Task: estimate the TPSS result for MgTl2N2 (space group R-3m).
Answer: calculated E_gap 0.0 eV

Task: estimate the LAK result for V4CrN5 (space group I4/m).
Answer: magnetic moment per atom 0.4 μB/atom

Task: estimate the PBEsol result for L11 CoPt (space group R-3m) (spin-unpolarized).
Answer: N(E) within ~0.4 eV of EF 2.141 states/eV per atom and relative energy (reference: run with ferromagnetic initial moments) 318.5 meV per Co atom

Task: estimate the PBE+D3(BJ) result for InGa₃Se₃S (space group P3m1).
Answer: C13 11.64 GPa, C33 35.38 GPa and C44 9.77 GPa